Calculations on atomic Si adsorbed on Si-terminated NbSi2(10-12) precovered with 3.9 N per nm² (surface cell area 1.53 nm²) with rev-vdW-DF2 (remark: the surface itself rearranges; the layer rearranges into a lower form than its reference; the search may have missed a lower arrangement of the layer) yield a shortest bond between an Si atom of the adsorbate and an Si atom of the surface of 2.32 Å and a shortest adsorbate-to-substrate Si–Nb bond distance of 2.96 Å.

With rev-vdW-DF2, we obtain for SiF3 on the Si-precovered (14.5 atoms nm⁻²), Si-terminated tetragonal WSi2(112) surface (surface cell area 1.24 nm²) (remark: an adsorbed state may be short-lived; the search may have missed a lower arrangement of the layer) a shortest bond between an Si atom of the adsorbate and an Si atom of the surface of 2.34 Å and a d_F–Si of the adsorbed species of 1.60 Å.